- dissociation of adsorbed C$_{2}$H$_{4}$ into CH$_{2}$CH* and H* on Si-terminated Mo$_{5}$Si$_{3}$(110): rev-vdW-DF2 (remark: not checked against measurements) ΔE of reaction with adsorbates at infinite separation 0.18 eV